Relaxed structures from a DFT study of an As vacancy near the interface of HfO2 on GaAs(110)

They can include metastable forms and reference structures, such as a clean host or a free molecule. Learned potentials proposed many of the starting structures, and made any amorphous part.

A periodic cell (As47Ga48H4Hf39O78, charge -3), relaxed in r2SCAN:
216
Lattice="11.3358 0 0 0 12.0234 0 -0.0142 0.5917 27.5038" pbc="T T T"
As 7.034 0.127 0.011
Ga 8.193 2.288 0.115
As 1.261 0.106 0.339
As 6.868 4.386 0.267
Ga 2.82 2.053 0.434
As 1.304 4.043 0.429
Ga 8.688 10.379 0.463
Ga 8.479 6.173 0.609
As 7.312 8.331 0.64
Ga 2.674 10.143 0.575
As 1.307 8.072 0.74
Ga 2.627 6.016 0.796
Ga 5.837 0.208 2.216
As 9.786 2.194 2.197
Ga 11.326 0.24 2.41
As 4.282 2.143 2.401
Ga 5.645 4.199 2.399
As 4.297 10.264 2.382
Ga 11.277 4.108 2.452
As 4.298 6.225 2.506
As 9.914 6.163 2.55
Ga 5.68 8.26 2.505
As 9.923 10.265 2.555
Ga 11.23 8.22 2.689
Ga 8.478 2.188 4.31
As 1.387 0.243 4.428
As 7.037 0.203 4.378
Ga 2.877 2.192 4.41
As 1.417 4.186 4.403
As 7.037 4.181 4.412
Ga 2.832 10.273 4.402
Ga 2.809 6.223 4.474
Ga 8.431 6.189 4.493
As 7.056 8.227 4.509
Ga 8.455 10.252 4.514
As 1.422 8.247 4.553
As 9.875 2.223 6.336
Ga 5.631 0.222 6.412
As 4.205 2.211 6.431
Ga 5.611 4.218 6.431
Ga 11.305 4.221 6.399
As 9.885 6.231 6.442
As 4.193 10.255 6.432
Ga 11.302 0.228 6.458
As 4.196 6.231 6.477
Ga 5.606 8.244 6.498
Ga 11.296 8.249 6.529
As 9.878 10.246 6.502
Ga 8.433 2.24 8.347
As 7.033 0.222 8.413
Ga 2.767 2.221 8.426
As 1.37 4.238 8.387
As 7.02 4.24 8.411
Ga 8.444 6.236 8.434
As 1.317 0.235 8.494
Ga 2.761 6.261 8.492
As 7.016 8.249 8.493
As 1.338 8.272 8.528
Ga 8.441 10.249 8.516
Ga 2.767 10.275 8.457
As 9.822 2.272 10.345
Ga 5.62 0.261 10.447
As 4.174 2.229 10.373
Ga -0.002 4.213 10.417
Ga 5.573 4.238 10.425
As 9.876 6.232 10.396
Ga 11.18 0.247 10.523
As 4.2 6.273 10.455
Ga 5.571 8.313 10.514
Ga 11.205 8.274 10.533
As 4.133 10.301 10.461
As 9.746 10.275 10.592
Ga 8.298 2.297 12.277
As 1.542 4.091 12.311
Ga 8.336 6.268 12.298
Ga 2.578 10.287 12.429
As 1.252 0.298 12.519
As 6.89 4.287 12.457
Ga 2.829 6.166 12.505
As 1.347 8.178 12.473
As 6.83 0.365 12.578
Ga 3.074 2.049 12.608
As 6.896 8.285 12.562
Ga 8.26 10.327 12.652
As 9.934 2.335 14.141
Ga 11.313 4.437 14.101
Ga 4.843 1.021 14.179
As 9.713 6.23 14.284
As 3.944 10.482 14.325
Ga 11.141 8.201 14.373
Ga 5.278 8.48 14.534
Ga 11.114 12.241 14.547
Ga 6.339 5.612 14.617
As 3.947 6.387 14.632
As 9.748 10.233 14.71
H 8.913 2.479 15.242
O 1.044 4.845 15.515
H 6.141 8.449 15.839
O 6.415 11.129 15.899
O 7.371 3.878 16.347
O 0.427 7.953 16.264
O 0.225 0.704 16.429
Hf 8.452 5.513 16.625
Hf 4.567 11.739 16.605
Hf 1.701 6.187 16.681
O 9.915 4.125 16.984
O 8.678 7.922 17.184
Hf 10.322 9.012 17.329
Hf 7.572 11.727 17.265
O 3.209 1.121 17.404
O 5.962 1.044 17.48
O 8.66 1.5 17.514
Hf 10.572 2.377 17.482
O 3.037 4.777 17.504
O 6.546 6.234 17.527
O 2.77 10.645 17.474
O 3.307 7.382 17.634
Hf 6.864 2.742 17.81
O 9.18 10.665 17.89
O 5.141 3.727 18.034
Hf 1.402 12.14 18.003
Hf 4.687 5.871 18.082
O 1.184 2.427 18.179
O 5.362 10.376 18.205
O 0.686 5.719 18.268
Hf 3.237 2.944 18.365
Hf 3.603 9.18 18.519
O 8.796 5.857 18.673
O 0.233 10.287 18.682
Hf 7.521 7.511 18.861
O 10.903 0.883 19.081
O 10.532 7.867 19.065
O 5.291 7.783 19.278
O 7.404 11.812 19.371
Hf 10.619 5.8 19.567
O 10.49 3.461 19.664
Hf 9.454 11.675 19.692
O 7.247 3.187 19.773
O 2.158 8.797 19.91
O 7.642 9.242 19.887
O 2.022 0.666 19.958
O 2.306 3.711 20.038
O 4.43 2.073 20.08
O 4.866 5.249 20.06
Hf 6.097 10.451 20.121
O 3.913 10.425 20.274
Hf 0.766 2.339 20.428
Hf 0.192 8.998 20.358
O 7.308 6.754 20.784
O 9.042 1.252 20.981
Hf 5.554 3.449 20.985
Hf 8.875 3.376 20.994
O 0.675 6.384 21.064
O 10.254 10.499 21.084
Hf 3.573 0.488 21.221
O 9.477 5.272 21.241
Hf 5.315 6.891 21.211
Hf 2.309 5.151 21.527
O 5.56 11.923 21.499
O 3.341 7.032 21.557
O 10.03 7.97 21.739
O 5.292 8.898 21.822
Hf 3.11 9.143 21.795
O 0.156 1.245 22.095
O 0.936 3.658 22.092
O 7.28 4.326 22.165
O 4.101 4.189 22.267
O 1.133 8.898 22.282
Hf 8.24 6.286 22.546
O 8.009 11.202 22.531
O 2.922 1.773 22.589
O 5.976 2.253 22.652
O 3.112 11.038 22.654
Hf 9.304 9.595 22.775
Hf 9.612 0.802 22.934
O 9.375 2.946 22.91
O 5.926 6.53 23.146
Hf 0.223 7.197 23.067
O 7.761 8.35 23.279
Hf 6.383 12.242 23.303
O 1.79 5.834 23.37
O 10.024 6.015 23.638
Hf 0.952 2.376 23.714
O 10.293 11.096 23.811
Hf 4.232 2.985 23.948
Hf 5.832 8.653 23.861
Hf 7.633 3.203 24.025
O 3.582 8.785 23.957
O 7.919 1.192 24.169
O 10.27 8.552 24.23
O 5.644 10.606 24.249
O 4.696 0.953 24.49
O 7.845 5.353 24.498
Hf 3.516 11.412 24.589
O 10.747 1.416 24.653
O 1.799 12.428 24.733
O 2.438 3.191 24.811
O 4.019 5.039 24.773
O 0.201 4.2 24.909
O 5.931 3.539 24.98
Hf 5.833 5.697 25.141
O 0.926 7.242 25.181
Hf 2.053 5.229 25.272
Hf 9.849 5.089 25.402
O 1.002 9.832 25.386
Hf 0.053 11.671 25.433
O 5.726 7.633 25.531
Hf 2.595 8.522 25.669
O 8.832 3.395 25.827
Hf 10.769 8.573 26.11
O 3.472 10.299 26.332
O 3.146 6.756 26.444
O 9.758 6.784 26.596
O 10.026 10.425 26.617
H 3.853 2.621 26.778
H 6.388 8.889 26.954

A periodic cell (As47Ga48H4Hf39O78, charge -3), relaxed in r2SCAN:
216
Lattice="11.3358 0 0 0 12.0234 0 -0.0142 0.5917 27.5038" pbc="T T T"
Ga 8.219 2.311 0.048
As 1.229 0.105 0.321
As 6.888 4.398 0.251
Ga 2.798 2.056 0.412
As 1.286 4.051 0.367
Ga 8.701 10.388 0.427
Ga 8.503 6.182 0.563
As 7.324 8.342 0.633
Ga 2.643 10.147 0.575
As 1.26 8.08 0.696
Ga 2.598 6.033 0.76
Ga 5.822 0.213 2.194
As 9.775 2.2 2.18
Ga 11.303 0.243 2.404
As 4.258 2.143 2.393
Ga 11.284 4.105 2.418
Ga 5.629 4.199 2.374
As 4.279 10.263 2.377
As 4.274 6.224 2.479
As 9.911 6.159 2.53
Ga 5.668 8.257 2.485
As 9.911 10.262 2.541
Ga 11.221 8.217 2.675
Ga 8.459 2.178 4.294
As 1.371 0.232 4.426
As 7.011 0.194 4.372
Ga 2.864 2.181 4.418
As 1.401 4.173 4.392
As 7.013 4.17 4.4
Ga 2.817 10.261 4.411
Ga 2.795 6.209 4.466
Ga 8.416 6.174 4.478
As 7.036 8.212 4.495
Ga 8.431 10.242 4.498
As 1.403 8.233 4.552
As 9.844 2.197 6.334
Ga 5.611 0.198 6.426
Ga 5.596 4.193 6.429
Ga 11.278 4.196 6.388
As 9.854 6.205 6.45
Ga 11.276 0.205 6.459
As 4.184 2.189 6.453
As 4.176 6.207 6.477
Ga 5.587 8.222 6.484
Ga 11.265 8.227 6.531
As 4.169 10.231 6.453
As 9.846 10.226 6.498
Ga 2.732 2.187 8.448
Ga 8.418 2.185 8.364
As 1.33 4.205 8.386
As 7.001 4.197 8.42
As 1.289 0.199 8.505
As 6.987 0.189 8.454
Ga 2.724 6.227 8.489
Ga 8.415 6.209 8.46
As 1.302 8.239 8.54
As 6.991 8.222 8.48
Ga 2.736 10.243 8.488
Ga 8.42 10.227 8.53
As 4.103 2.182 10.429
As 9.82 2.198 10.362
Ga 5.516 4.185 10.405
Ga 11.267 4.186 10.402
As 4.138 6.225 10.469
As 9.823 6.199 10.452
Ga 5.512 8.268 10.47
As 4.082 10.25 10.511
Ga 5.566 12.235 10.509
Ga 11.198 8.225 10.576
As 9.744 10.239 10.606
Ga 11.222 12.208 10.588
Ga 8.239 2.206 12.24
As 1.399 4.109 12.337
Ga 8.237 6.251 12.335
As 6.886 4.237 12.408
Ga 2.759 6.149 12.542
As 6.867 8.258 12.478
As 1.3 8.16 12.567
Ga 8.2 10.317 12.613
As 1.293 12.226 12.63
As 6.739 0.337 12.657
Ga 2.942 2.109 12.657
Ga 2.726 10.222 12.658
As 9.829 2.237 14.138
Ga 11.139 4.375 14.145
Ga 5.144 3.895 14.232
Ga 4.725 1.437 14.369
As 9.468 6.142 14.41
Ga 11.024 8.079 14.431
Ga 5.421 8.195 14.502
As 4.067 6.128 14.608
As 4.021 10.116 14.62
Ga 11.043 12.188 14.584
As 9.656 10.168 14.707
H 8.817 2.271 15.262
O 0.969 4.828 15.463
H 6.459 8.338 15.691
O 0.395 7.854 16.255
O 0.078 0.663 16.461
O 7.253 3.417 16.618
Hf 1.761 6.073 16.645
Hf 8.325 5.033 16.693
Hf 4.509 11.879 16.666
O 6.734 12.177 16.662
O 2.866 1.122 16.943
O 9.961 4.02 16.921
O 3.199 4.583 17.341
O 8.423 8.493 17.265
Hf 10.402 9.097 17.299
O 6.552 6.105 17.394
Hf 10.646 2.314 17.543
Hf 7.367 10.475 17.491
O 5.361 10.1 17.649
O 2.854 10.72 17.608
O 3.285 7.28 17.653
Hf 6.855 1.987 17.919
O 9.316 10.812 17.902
O 4.972 1.302 18.026
Hf 1.404 12.122 17.958
O 8.88 1.537 18.126
Hf 4.696 5.744 18.092
O 1.233 2.471 18.175
Hf 3.396 2.728 18.281
O 0.789 5.624 18.261
Hf 3.713 9.128 18.431
O 5.274 3.75 18.536
O 8.875 5.932 18.454
O 0.353 10.207 18.479
Hf 7.455 7.436 18.721
O 10.559 7.906 18.986
O 11.086 0.87 19.197
O 5.322 7.651 19.176
O 7.208 11.833 19.26
O 7.386 9.352 19.437
Hf 10.698 5.869 19.515
Hf 9.331 11.998 19.534
O 10.557 3.516 19.67
O 2.193 0.74 19.824
O 7.279 2.944 19.798
O 2.437 3.74 19.945
O 2.214 8.973 19.89
O 4.614 5.393 20.163
O 4.237 10.366 20.179
O 4.393 2.109 20.303
Hf 0.882 2.449 20.341
Hf 0.197 9.11 20.28
Hf 6.266 10.553 20.598
Hf 5.549 3.575 20.746
O 7.352 6.896 20.715
Hf 8.882 3.419 20.919
O 10.161 10.579 20.891
O 0.739 6.424 20.995
O 8.995 1.297 21.076
O 9.461 5.356 21.097
Hf 5.358 6.967 21.207
Hf 3.539 0.579 21.279
Hf 2.473 5.189 21.427
O 3.39 7.172 21.586
O 10.079 8.049 21.637
O 5.477 12.118 21.629
Hf 3.143 9.202 21.732
O 5.379 8.941 21.863
O 0.286 1.336 22.037
O 1.075 3.747 22.03
O 7.298 4.401 22.037
O 1.149 8.98 22.205
O 7.618 10.866 22.225
O 4.16 4.214 22.273
Hf 8.282 6.321 22.485
Hf 9.314 9.645 22.649
O 3.126 11.059 22.624
O 2.933 1.835 22.672
O 6.077 2.338 22.727
Hf 9.815 0.982 22.905
O 9.442 3.091 22.87
Hf 0.291 7.238 22.972
O 5.984 6.571 23.118
O 1.889 5.911 23.298
O 7.84 8.336 23.265
Hf 6.389 12.321 23.377
O 10.073 6.069 23.537
Hf 1.091 2.494 23.667
O 10.163 11.188 23.738
Hf 4.332 3.05 23.93
Hf 7.635 3.228 23.905
Hf 5.921 8.696 23.89
O 8.042 1.177 24.047
O 3.634 8.884 23.979
O 10.319 8.624 24.116
O 5.699 10.638 24.322
O 7.903 5.349 24.404
O 4.728 0.966 24.486
O 10.883 1.499 24.606
Hf 3.561 11.386 24.583
O 2.531 3.26 24.833
O 0.28 4.262 24.804
O 4.104 5.102 24.755
O 1.856 12.4 24.758
O 6.016 3.578 25.013
Hf 5.92 5.718 25.124
O 0.941 7.282 25.11
Hf 2.119 5.302 25.197
Hf 9.897 5.093 25.304
O 0.995 9.872 25.334
Hf 0.077 11.702 25.393
O 5.814 7.65 25.53
Hf 2.591 8.564 25.644
O 8.887 3.416 25.784
Hf 10.751 8.591 26.009
O 3.463 10.319 26.347
O 3.152 6.803 26.414
O 9.752 6.792 26.505
O 10.022 10.443 26.551
H 3.864 2.573 26.792
H 6.391 8.92 26.957
As 7.035 0.735 27.489

A periodic cell (As47Ga48H4Hf39O78, charge -3), relaxed in r2SCAN:
216
Lattice="11.3358 0 0 0 12.0234 0 -0.0142 0.5917 27.5038" pbc="T T T"
As 7.064 0.112 0.02
Ga 8.18 2.303 0.041
As 6.873 4.407 0.229
As 1.299 0.113 0.353
Ga 2.879 2.05 0.438
As 1.384 4.039 0.409
Ga 8.729 10.387 0.49
Ga 8.529 6.155 0.603
As 7.375 8.321 0.643
Ga 2.715 10.163 0.593
As 1.35 8.078 0.732
Ga 2.684 6.02 0.776
Ga 5.897 0.188 2.24
As 9.834 2.178 2.17
Ga 0.048 0.234 2.43
As 4.348 2.122 2.415
Ga 0.02 4.072 2.432
Ga 5.711 4.181 2.396
As 4.357 10.24 2.402
As 9.987 6.129 2.539
As 4.358 6.207 2.502
Ga 5.746 8.235 2.507
As 9.994 10.246 2.567
Ga 11.296 8.194 2.7
Ga 8.566 2.147 4.306
As 1.472 0.204 4.445
As 7.121 0.16 4.396
Ga 2.966 2.152 4.444
As 1.499 4.14 4.399
As 7.122 4.14 4.409
Ga 2.911 10.23 4.441
Ga 8.526 6.143 4.502
Ga 2.893 6.176 4.491
As 7.146 8.183 4.5
Ga 8.542 10.211 4.531
As 1.501 8.199 4.565
As 9.972 2.155 6.34
Ga 5.737 0.155 6.447
Ga 0.075 4.149 6.408
Ga 5.722 4.152 6.443
Ga 0.075 0.166 6.486
As 4.316 2.147 6.469
As 4.305 6.166 6.491
As 9.985 6.163 6.461
Ga 5.71 8.187 6.488
As 4.287 10.191 6.481
As 9.983 10.185 6.515
Ga 0.061 8.182 6.555
Ga 8.553 2.144 8.365
As 1.499 4.132 8.387
As 7.134 4.152 8.428
Ga 2.92 2.129 8.499
Ga 2.885 6.155 8.521
Ga 8.539 6.162 8.455
As 1.467 8.164 8.55
As 7.134 8.189 8.47
Ga 2.884 10.184 8.543
Ga 8.581 10.192 8.548
As 1.459 12.177 8.517
As 7.133 12.165 8.461
As 9.971 2.151 10.349
Ga 0.083 4.132 10.372
As 9.979 6.106 10.417
As 4.28 2.117 10.498
Ga 5.709 4.099 10.452
As 4.299 6.135 10.513
Ga 5.666 8.158 10.454
Ga 0.026 8.132 10.563
As 4.296 10.199 10.558
As 9.987 10.179 10.58
Ga 0.085 12.212 10.596
Ga 5.787 12.198 10.558
Ga 8.399 2.106 12.235
As 1.549 4.1 12.301
Ga 8.458 6.017 12.335
As 7.178 8.081 12.338
As 6.977 4.058 12.512
As 1.481 8.131 12.547
Ga 8.444 10.229 12.53
As 1.531 0.338 12.627
Ga 2.917 6.104 12.598
Ga 2.782 10.245 12.556
As 6.987 12.183 12.678
Ga 3.282 2.296 12.845
As 10.047 2.294 14.116
Ga 0.028 4.436 14.115
As 9.727 6.158 14.4
Ga 6.005 7.414 14.38
Ga 11.204 8.137 14.404
Ga 5.284 3.254 14.479
Ga 11.232 12.22 14.548
As 4.253 5.774 14.64
As 9.863 10.192 14.658
Ga 5.324 9.612 14.998
As 3.059 10.356 14.979
H 9.003 2.341 15.211
H 7.286 6.911 15.229
O 1.102 4.96 15.501
O 6.169 11.091 15.798
O 0.463 7.965 16.336
O 0.037 0.723 16.476
O 6.545 4.747 16.679
Hf 8.2 5.893 16.732
Hf 1.697 6.219 16.775
Hf 4.307 11.834 16.784
O 8.936 3.872 17.1
O 8.72 8.028 17.136
Hf 10.338 9.162 17.247
O 2.988 1.247 17.294
O 5.842 1.175 17.28
Hf 7.284 11.699 17.332
O 8.447 1.377 17.37
Hf 10.292 2.329 17.542
Hf 6.922 2.908 17.482
O 3.019 4.726 17.477
Hf 4.885 5.632 17.647
O 6.445 6.982 17.665
O 3.445 7.313 17.692
O 2.748 10.816 17.794
O 8.986 10.708 17.893
Hf 1.191 12.184 18.055
O 0.953 2.446 18.201
O 0.478 5.646 18.176
O 5.345 10.591 18.175
O 5.07 3.579 18.306
Hf 3.053 2.956 18.385
Hf 3.614 9.142 18.553
O 0.181 10.317 18.594
O 8.695 6.04 18.7
O 10.616 0.865 19.045
Hf 7.643 7.866 18.977
O 10.415 7.977 19.067
O 7.172 11.95 19.383
O 7.246 3.16 19.549
O 5.381 8.426 19.534
O 10.342 3.517 19.593
Hf 10.529 5.938 19.587
O 5.064 5.512 19.797
Hf 9.146 11.638 19.792
O 2.114 8.816 19.869
O 1.842 0.76 19.965
O 2.138 3.82 19.989
O 4.229 2.076 20.079
O 7.815 9.602 20.081
Hf 5.958 10.478 20.213
Hf 0.155 9.065 20.343
O 3.797 10.517 20.31
Hf 0.608 2.437 20.434
Hf 5.473 3.576 20.583
O 7.324 7.019 20.793
Hf 8.739 3.44 20.921
O 8.935 1.328 20.997
O 0.63 6.521 20.994
Hf 5.298 7.018 21.145
O 10.277 10.576 21.084
Hf 3.435 0.534 21.209
O 9.423 5.333 21.208
Hf 2.226 5.247 21.486
O 3.331 7.106 21.5
O 5.431 11.986 21.507
O 9.98 8.039 21.735
Hf 3.067 9.217 21.821
O 5.239 9.039 21.922
O 4.079 4.306 21.995
O 7.172 4.452 21.977
O 0.07 1.344 22.108
O 0.856 3.748 22.076
O 1.09 8.972 22.26
O 5.953 2.365 22.525
Hf 8.201 6.383 22.513
O 7.979 11.319 22.479
O 2.816 1.876 22.551
O 3.022 11.109 22.696
Hf 9.266 9.695 22.756
O 9.277 3.06 22.86
Hf 9.544 0.913 22.955
O 5.911 6.656 23.09
Hf 0.171 7.293 23.069
O 1.702 5.91 23.315
O 7.744 8.461 23.317
Hf 6.312 12.37 23.261
O 9.979 6.09 23.607
Hf 0.924 2.451 23.717
Hf 4.199 3.119 23.722
O 10.223 11.187 23.824
Hf 7.507 3.302 23.892
Hf 5.818 8.772 23.884
O 3.542 8.835 23.954
O 7.838 1.308 24.148
O 10.258 8.642 24.219
O 5.602 10.732 24.254
O 4.637 1.086 24.387
O 7.772 5.408 24.408
O 3.966 5.186 24.534
Hf 3.491 11.523 24.599
O 10.711 1.5 24.664
O 2.46 3.291 24.746
O 1.762 12.531 24.738
O 5.824 3.639 24.891
O 0.179 4.265 24.898
Hf 5.762 5.786 25.058
Hf 2.045 5.3 25.22
O 0.929 7.318 25.157
Hf 9.791 5.113 25.342
O 1.003 9.904 25.384
Hf 0.029 11.737 25.428
O 5.671 7.702 25.528
Hf 2.603 8.585 25.679
O 8.753 3.449 25.755
Hf 10.777 8.616 26.098
O 3.482 10.367 26.323
O 3.158 6.77 26.398
O 9.772 6.796 26.555
O 10.047 10.465 26.624
H 3.883 2.598 26.764
H 6.46 8.869 26.95

A periodic cell (As47Ga48H4Hf39O78, charge -2, net moment 1 μB), relaxed in r2SCAN:
216
Lattice="11.3358 0 0 0 12.0234 0 -0.0142 0.5917 27.5038" pbc="T T T"
Ga 8.217 2.31 0.055
As 1.227 0.109 0.324
As 6.889 4.397 0.258
Ga 2.795 2.059 0.411
As 1.281 4.052 0.369
Ga 8.698 10.393 0.431
Ga 8.497 6.188 0.565
As 7.321 8.349 0.634
Ga 2.639 10.148 0.58
As 1.26 8.081 0.702
Ga 2.595 6.032 0.766
Ga 5.816 0.22 2.185
As 9.774 2.206 2.179
Ga 11.301 0.251 2.404
As 4.255 2.151 2.39
Ga 11.277 4.115 2.416
Ga 5.625 4.206 2.373
As 4.277 10.27 2.377
As 4.274 6.232 2.477
As 9.906 6.168 2.531
Ga 5.664 8.266 2.482
As 9.911 10.271 2.542
Ga 11.215 8.224 2.676
Ga 8.454 2.189 4.284
As 1.371 0.245 4.425
As 7.01 0.204 4.361
Ga 2.861 2.195 4.41
As 1.402 4.188 4.384
As 7.013 4.182 4.395
Ga 2.812 10.274 4.403
Ga 2.796 6.223 4.458
Ga 8.412 6.187 4.475
As 1.403 8.245 4.549
As 7.036 8.226 4.491
Ga 8.429 10.254 4.492
As 9.846 2.214 6.32
Ga 5.605 0.213 6.401
As 4.185 2.208 6.443
Ga 5.595 4.213 6.415
Ga 11.277 4.214 6.371
As 9.854 6.223 6.445
As 4.164 10.247 6.444
Ga 11.273 0.222 6.45
As 4.181 6.228 6.468
Ga 5.589 8.245 6.474
Ga 11.265 8.241 6.523
As 9.849 10.242 6.492
Ga 8.421 2.209 8.338
As 6.995 0.21 8.421
Ga 2.723 2.208 8.423
As 1.33 4.229 8.368
As 7.012 4.224 8.4
Ga 8.416 6.24 8.449
As 1.291 0.219 8.499
Ga 2.731 6.245 8.47
As 1.296 8.246 8.539
As 6.998 8.254 8.472
Ga 2.723 10.254 8.467
Ga 8.436 10.255 8.521
As 9.831 2.231 10.332
As 4.112 2.208 10.397
Ga 5.531 4.204 10.368
Ga 11.249 4.232 10.361
Ga 5.518 8.277 10.448
Ga 5.547 12.245 10.432
As 4.142 6.24 10.453
As 9.793 6.223 10.464
As 4.081 10.26 10.485
Ga 11.265 0.247 10.599
Ga 11.195 8.247 10.573
As 9.785 10.283 10.597
Ga 8.278 2.238 12.211
As 1.357 4.195 12.303
As 6.831 4.19 12.421
Ga 8.207 6.216 12.368
As 6.848 0.297 12.515
Ga 2.745 6.209 12.509
As 6.874 8.249 12.459
Ga 2.984 2.291 12.63
As 1.3 8.218 12.569
Ga 2.711 10.294 12.6
Ga 8.279 10.256 12.602
As 1.353 0.316 12.667
As 9.827 2.25 14.126
Ga 4.89 3.779 14.056
Ga 11.127 4.39 14.149
Ga 5.108 1.073 14.249
As 9.459 6.152 14.428
Ga 11.029 8.084 14.441
Ga 5.435 8.208 14.468
As 4.132 10.271 14.503
As 4.015 6.141 14.587
Ga 11.059 12.215 14.598
As 9.683 10.182 14.707
H 8.801 2.293 15.236
O 0.971 4.808 15.462
H 6.427 8.345 15.691
O 0.394 7.85 16.258
O 0.074 0.665 16.473
O 7.245 3.383 16.639
Hf 8.309 5.007 16.701
Hf 1.756 6.046 16.659
Hf 4.498 11.828 16.732
O 6.713 12.14 16.67
O 2.872 1.085 16.936
O 9.952 4.001 16.912
O 3.2 4.569 17.343
O 8.406 8.494 17.273
Hf 10.399 9.084 17.316
O 6.543 6.091 17.399
Hf 7.369 10.458 17.534
Hf 10.646 2.314 17.569
O 3.284 7.267 17.648
O 2.856 10.679 17.606
O 5.344 10.084 17.669
O 9.319 10.805 17.908
O 4.966 1.279 18.042
Hf 6.854 1.974 17.956
Hf 1.4 12.103 17.965
O 8.879 1.524 18.139
Hf 4.696 5.722 18.112
O 1.241 2.454 18.18
Hf 3.394 2.709 18.301
O 0.777 5.602 18.267
O 5.269 3.729 18.542
O 8.868 5.915 18.452
Hf 3.707 9.091 18.477
O 0.354 10.191 18.484
Hf 7.449 7.418 18.731
O 10.546 7.896 18.994
O 11.093 0.853 19.207
O 5.314 7.636 19.184
O 7.209 11.816 19.274
O 7.372 9.337 19.449
Hf 10.691 5.862 19.527
Hf 9.338 11.988 19.55
O 10.557 3.498 19.67
O 2.206 0.729 19.817
O 7.276 2.934 19.815
O 2.207 8.959 19.908
O 2.44 3.731 19.952
O 4.627 5.378 20.175
O 4.234 10.349 20.202
O 4.394 2.097 20.313
Hf 0.191 9.091 20.3
Hf 0.886 2.437 20.354
Hf 6.266 10.538 20.631
O 7.35 6.885 20.722
Hf 5.548 3.56 20.775
Hf 8.884 3.41 20.933
O 10.16 10.564 20.898
O 0.736 6.425 20.997
O 8.996 1.287 21.083
O 9.461 5.346 21.103
Hf 5.359 6.951 21.229
Hf 3.535 0.57 21.294
Hf 2.466 5.181 21.439
O 3.389 7.16 21.588
O 10.076 8.04 21.647
O 5.473 12.111 21.642
Hf 3.14 9.191 21.759
O 5.382 8.928 21.877
O 0.284 1.327 22.043
O 1.067 3.741 22.033
O 7.3 4.395 22.049
O 1.144 8.971 22.219
O 7.616 10.858 22.241
O 4.154 4.211 22.285
Hf 8.281 6.314 22.5
O 3.122 11.053 22.639
O 2.927 1.831 22.676
O 6.07 2.336 22.734
Hf 9.312 9.634 22.666
Hf 9.812 0.974 22.918
O 9.441 3.082 22.877
Hf 0.287 7.229 22.989
O 5.984 6.562 23.132
O 1.885 5.903 23.305
O 7.838 8.326 23.276
Hf 6.383 12.318 23.394
O 10.07 6.058 23.545
Hf 1.084 2.49 23.678
O 10.161 11.181 23.747
Hf 4.328 3.047 23.946
Hf 7.635 3.224 23.919
Hf 5.92 8.69 23.908
O 3.633 8.867 23.983
O 8.038 1.172 24.055
O 10.317 8.615 24.127
O 5.691 10.633 24.331
O 7.901 5.345 24.417
O 4.724 0.965 24.498
O 10.877 1.494 24.614
Hf 3.554 11.389 24.598
O 2.526 3.256 24.84
O 0.276 4.257 24.81
O 4.102 5.095 24.768
O 1.851 12.405 24.765
O 6.014 3.571 25.024
Hf 5.918 5.71 25.144
O 0.939 7.277 25.118
Hf 2.117 5.298 25.208
Hf 9.896 5.089 25.319
O 0.994 9.87 25.338
Hf 0.074 11.698 25.404
O 5.81 7.643 25.544
Hf 2.589 8.559 25.653
O 8.886 3.411 25.789
Hf 10.75 8.589 26.022
O 3.151 6.8 26.42
O 3.461 10.315 26.353
O 9.75 6.793 26.514
O 10.021 10.442 26.559
H 3.864 2.577 26.793
H 6.386 8.936 26.96
As 7.032 0.737 27.486
